Simulation summary

Formula; Space group; Case; Method; Remark; Result; experiment
LuCo6Ge6; No. 191; -; PBE; -; volume 13.4 A^3/atom; -
PbCl2; -; two-dimensional crystal; LDA; -; calculated energy band gap 2.90 eV; -
Hf3TaFe8; No. 156; -; PET-OMat-S (machine-learned potential); -; heat of formation -0.28 eV per atom; -
ScMnCo; No. 74; +1.12% shear strain between [010] and [001]; r2SCAN; not the ground state; "D(E) averaged from about 0.2 eV below to about 0.2 eV above E_F 0.797 states/eV per atom; spin polarization near the Fermi level -22.42 %; highest spin moment of any atom 1.886 Bohr magnetons"; -
TiWO5; Pmn21; -; r2SCAN; -; "length of lattice vector a 3.792 Å; unit-cell edge length b 3.873 Å; c lattice constant 12.58 Å; volumetric mass density 5.604 g/cm³; average nearest-neighbor distance ⟨d_NN⟩ 1.810 Å; shortest O–X distance (X in the first shell) 1.704 Å"; -
Hg4SeTe2S; P1; -; PET-OMAD-S+D3(BJ) (machine-learned potential); -; heat of formation -0.10 eV per atom; -
PbGe7; No. 25; -; GFN1-xTB (tight binding); without LO-TO splitting; highest-frequency Γ mode without LO–TO splitting 223 cm⁻¹; -
MnN2O6; No. 205; +1% uniaxial strain along [111]; PET-OMat-S (machine-learned potential); -; "ΔE vs. the undeformed cell 0.192 meV/atom; σ_uniaxial (tensile > 0) 0.460 GPa"; -
Al2PAs; R3m; on the lattice of Ga2PAs; GFN1-xTB (tight binding); -; bulk modulus B 46 GPa; -
NiPtAgAl; No. 99; -; SevenNet-l3i5 (machine-learned potential); doubtful: it relaxed to a cell whose proportions differ from the given one's by over 8%; "elastic stiffness coefficient c11 150.1 GPa; elastic stiffness coefficient c12 152.2 GPa; elastic stiffness coefficient c13 147.0 GPa; elastic stiffness coefficient c33 159.4 GPa; elastic stiffness coefficient c44 61.33 GPa"; -
SrHf7; No. 25; +2.25% biaxial strain in the (001) plane; BLYP; -; volume 25.6 A^3/atom; -
ice VIII (H2O); -; +5.4% shear strain between [110] and [001]; HSE06@PBE; -; calculated energy band gap 7.28 eV; unstrained H2O (ice, P63/mmc): optical gap = 7.4 eV (ultraviolet absorption edge)